[r2SCAN] SnPd2Cu (Fm-3m) (remark: without LO-TO splitting): top optical phonon = 177 cm⁻¹
[r2SCAN] trigonal Fe7Al2 (P-3m1), pressurized to 3 GPa (remark: without LO-TO splitting): top optical phonon = 363 cm⁻¹
[rVV10] Ti2WMoS2Se6 (Pmm2), +2% biaxial strain in the (010) plane, other dimensions held (remark: without LO-TO splitting): top optical phonon = 356 cm⁻¹
[rVV10] hexagonal MoVTe4 (P-6m2) (remark: without LO-TO splitting): top optical phonon = 277 cm⁻¹